Pd5Si [Cmcm], Al incorporated on the Si sublattice (Al_Si), 1 of 6 replaced
functional: hybrid DFT (HSE06)
ΔE_sub: -0.39 eV

half-Heusler TaIrGe, Co incorporated on the Ir sublattice (Co_Ir), 1 of 8 replaced
functional: PET-OMat-S (machine-learned potential)
ΔE_sub: 0.55 eV

double perovskite Ba2UZnO6, Sr incorporated on the Ba sublattice (Sr_Ba), 1 of 8 replaced
functional: DFT (r2SCAN)
ΔE_sub: 0.30 eV

ScCu5 [P6/mmm], Zn incorporated on the Cu sublattice (Zn_Cu) (6-fold site), 1 of 30 replaced
functional: DFT (PBEsol)
ΔE_sub: -0.16 eV

Y2PtCu4Ga3 [P-4m2], La substituting for Y, 1 in 8
functional: DFT (r2SCAN)
remark: doubtful: the cells may differ in a second way, such as a distortion that only some of them made, so their differences needn't come from the stated change
ΔE_sub: 0.15 eV

LaCuO3 [R-3c], As substituting for Cu, 1 in 8
functional: SevenNet-l3i5 (machine-learned potential)
ΔE_sub: -3.17 eV

BiInMn2O6 [R3], As incorporated on the Bi sublattice (As_Bi), 1 of 4 replaced
functional: vdW-DF-C09
remark: doubtful: it includes the strain energy of another functional's geometry
ΔE_sub: 1.58 eV

Ca5Zn2Al [Fmmm], Hg substituting for Zn, 1 in 8
functional: DFT (r2SCAN)
ΔE_sub: -0.67 eV

Ti5Si2Bi [Fmmm], Pb incorporated on the Si sublattice (Pb_Si), 1 of 8 replaced
functional: DFT (LDA)
remark: doubtful: it includes the strain energy of another functional's geometry
ΔE_sub: 2.41 eV

YRu4Sn6 [I-42m], In substituting for Sn (site 1 of 2), 1 in 18
functional: MACE-MPA-0 (machine-learned potential)
ΔE_sub: 0.39 eV

CaRuO4 [I4_1/amd], Mg incorporated on the Ca sublattice (Mg_Ca), 1 of 6 replaced
functional: DFT (r2SCAN)
ΔE_sub: 2.35 eV

Y5SnSe4 [I4/m], I incorporated on the Se sublattice (I_Se), 1 of 12 replaced
functional: OFR2
remark: doubtful: it includes the strain energy of another functional's geometry
ΔE_sub: 2.15 eV

Ba4Ca5 [I4/mmm], La incorporated on the Ba sublattice (La_Ba), 1 of 12 replaced
functional: MS0
remark: doubtful: it includes the strain energy of another functional's geometry
ΔE_sub: 0.59 eV

Y3ZrO [R-3m], Ti incorporated on the Zr sublattice (Ti_Zr), 1 of 7 replaced
functional: DFT (r2SCAN)
ΔE_sub: -0.54 eV

Nb3S4 [P6_3/m], Ti incorporated on the Nb sublattice (Ti_Nb), 1 of 12 replaced
functional: optB88-vdW
remark: doubtful: it includes the strain energy of another functional's geometry
ΔE_sub: -0.69 eV

V2CrS4Se2 [P3m1], P incorporated on the Se sublattice (P_Se) (site 2 of 2), 1 of 8 replaced
functional: DFT (LDA)
remark: doubtful: it includes the strain energy of another functional's geometry
ΔE_sub: 1.43 eV